Calculated properties

[DFT-HSE06] BaPdHgGa (R3m): wavenumber of the lowest-lying optical phonon at the Brillouin zone centre (negative if imaginary) = 62.27 cm^-1
[HSE03] CsCl-type RhAl, -3% biaxial strain in the (110) plane: wavenumber of the lowest-lying optical phonon at the Brillouin zone centre (negative if imaginary) = 267.6 cm^-1
[MACE-MPA-0 (machine-learned potential)] SrCO3 (R3m), +1% uniaxial strain along [1-100]: wavenumber of the lowest-lying optical phonon at the Brillouin zone centre (negative if imaginary) = 52.39 cm^-1
[DFT-PBEsol] Ba6InGaO10 (I-42m), -1.5% biaxial strain in the (001) plane: wavenumber of the lowest-lying optical phonon at the Brillouin zone centre (negative if imaginary) = -32.83 cm^-1
[DFT-PBEsol] zinc-blende CdTe (F-43m), +1% uniaxial strain along [001]: wavenumber of the lowest-lying optical phonon at the Brillouin zone centre (negative if imaginary) = 140.8 cm^-1, orientation-averaged phonon thermal conductivity at 300 K = 6.798 W/(m K), lattice thermal conductivity κ_⊥ (normal to c) at 300 K = 6.733 W/(m K), c-axis component of the lattice thermal conductivity tensor at 300 K = 6.926 W/(m K), average lattice thermal conductivity of the isotopically pure crystal at 300 K = 6.968 W/(m K) [observed: unstrained CdTe (F-43m): thermal conductivity = 6.28 W/(m K), thermal conductivity = 0.06 W/(cm K) (298 K, approximate value)]
[DFT-r2SCAN] SrCaBi2O6 (R3), -0.75% biaxial strain in the (10-10) plane: wavenumber of the lowest-lying optical phonon at the Brillouin zone centre (negative if imaginary) = 87.57 cm^-1, average high-frequency dielectric constant = 4.580, direction-averaged n(0) = 2.140
[DFT-HSE06] monoclinic HfMo2O8 (C2/c), -2% biaxial strain in the (001) plane: wavenumber of the lowest-lying optical phonon at the Brillouin zone centre (negative if imaginary) = 69.79 cm^-1
[DFT-PBEsol] ZnPbF6 (R-3): wavenumber of the lowest-lying optical phonon at the Brillouin zone centre (negative if imaginary) = -138.8 cm^-1
[DFT-PBEsol] ZrTiNbAu (P4mm): wavenumber of the lowest-lying optical phonon at the Brillouin zone centre (negative if imaginary) = 107.0 cm^-1
[DFT-PBEsol] BiCrF6 (R-3): wavenumber of the lowest-lying optical phonon at the Brillouin zone centre (negative if imaginary) = 102.6 cm^-1
[DFT-PBEsol] NbCoMo4 (Cmm2): wavenumber of the lowest-lying optical phonon at the Brillouin zone centre (negative if imaginary) = -53.83 cm^-1
[DFT-PBEsol] Cu2HgZrSe2Te2 (Fmm2), -1% biaxial strain in the (100) plane: wavenumber of the lowest-lying optical phonon at the Brillouin zone centre (negative if imaginary) = 18.25 cm^-1
[MACE-MPA-0 (machine-learned potential)] RbCd4P2As (R-3m), +0.5% biaxial strain in the (0001) plane: wavenumber of the lowest-lying optical phonon at the Brillouin zone centre (negative if imaginary) = 36.95 cm^-1
[DFT-PBEsol] NiAg2Sn2 (P-6m2): wavenumber of the lowest-lying optical phonon at the Brillouin zone centre (negative if imaginary) = 72.78 cm^-1
[PBEsol+SOC] NbAu2 (P6/mmm): wavenumber of the lowest-lying optical phonon at the Brillouin zone centre (negative if imaginary) = 58.94 cm^-1
[DFT-r2SCAN] Y2ScInN4 (P4/mmm), +3% biaxial strain in the (001) plane: wavenumber of the lowest-lying optical phonon at the Brillouin zone centre (negative if imaginary) = -227.1 cm^-1